Sr2Zn3Ga2 in C2/m by DFT-r2SCAN => shear modulus 22.0 GPa, Young's modulus 56.3 GPa, Poisson ratio 0.28, density 5.02 g/cm³, hydrostatic bulk modulus 41.8 GPa, universal anisotropy index 2.4